Simulation summary

According to r²SCAN, the PdSr2O3 (110) surface (#71) (O-terminated, with Sr2PdO2 beneath and, on the other side, Sr2PdO2-terminated, with O beneath) has an average surface energy of the two slab faces of 1.11 J/m^2 and an average isotropic surface stress (positive = tensile) of 0.7 N/m.
At the r²SCAN level, the Au4Ho (121) surface (#87) (Au4Ho-terminated, with Au4Ho beneath) shows a surface formation energy of 1.1 J/m^2.
At the HSE level, Cl on Se's site in zinc-blende ZnSe (F-43m) shows a net spin magnetic moment m_s at defect charge +1 of 0 μ_B.
According to r²SCAN, the Zn3Cu2Ce (10-11) surface (#191) (terminated by a half-occupied layer of Zn, with Cu beneath) has an outward relaxation of surface Zn atoms relative to the slab center of -0.17 angstrom.
At the r²SCAN with HSE06 band edges level, a terbium-on-calcium substitution (Tb_Ca) in CaF2 (#225) (in the growth environment that most promotes this defect) (remark: further charges may be stable) shows an E_form (E_F at midgap) of -2.59 eV.
According to HSE, the ZnRb2H4 (100) surface (#62) (Rb-terminated, with H beneath, from the bulk band edges) has an IP of 4.4 eV.
According to r²SCAN with HSE06 band edges, a lithium-on-magnesium substitution (Li_Mg) in BeMgO2 (#33) (remark: further charges may be stable) has a number of singly occupied orbitals in the 0 charge state of 1 and a number of singly occupied orbitals in the -1 charge state of 0.00.
At the HSE level, an interstitial sodium atom (Na_i) in α-quartz SiO2 (remark: the host may rearrange around Na_i(-1)) shows a metastable charge-state transition level (-/0) referenced to the VBM of 6.17 eV and a metastable charge-state transition level (-/0) under the CBM of 1.62 eV.
According to HSE, the (001) surface of Ca2ScSbO6 (P21/c) (ending in Ca2O2 over 2 O, from the bulk band edges) has an IP of 5.8 eV.
At the r²SCAN level, the Ag2Eu3 (110) surface (#127) (terminated by a half-occupied layer of Eu, with Eu beneath) shows a work function φ of 2.7 eV.
At the r²SCAN+rVV10 with HSE06 band edges level, interstitial Br in LiCaYBr6 (P-31c) shows a charge-state transition level (-/0) referenced to the VBM of 2.06 eV and a charge-state transition level (-/0) under the CBM of 3.15 eV.
According to r²SCAN, the AlPtHf (11-22) surface (#190) (PtAl-terminated, with Hf beneath) has a work function φ of 4.5 eV.
At the r²SCAN level, a neutral vacancy on the germanium sublattice (V_Ge) in thortveitite-type Sc2Ge2O7 (germanium-rich environment) shows a formation enthalpy of 9.1 eV.
At the r²SCAN level, a neutral Zn vacancy in wurtzite-stannite Cu2ZnGeS4 (Pmn21) (Zn-rich) shows an energy of formation with atoms fixed at their unrelaxed positions of 2.37 eV and a change in net magnetisation of 0.0 μ_B.
According to r²SCAN+rVV10, a neutral vacancy on the copper sublattice (V_Cu) in CuBaSb (#194) (copper-rich environment) has an energy of formation with atoms fixed at their unrelaxed positions of 0.33 eV and a change in net magnetisation of 0.0 μ_B.
According to r²SCAN with HSE06 band edges, interstitial H in AuInS (P21/c) (remark: further charges may be stable) has a ZPL position for hole capture by a center of charge -1 of 1.21 eV, a relaxation energy for hole capture in charge state -1 of 0.19 eV, a mean energy of the phonons coupled to hole capture by a centre of charge -1 of 30 meV, a classical barrier ΔE_b for non-radiative hole capture in the -1 charge state of 1.34 eV, a peak photon energy emitted if hole capture by the -1 charge state is radiative of 1.02 eV and an emission linewidth at room temperature for hole capture by the -1 charge state of 0.25 eV.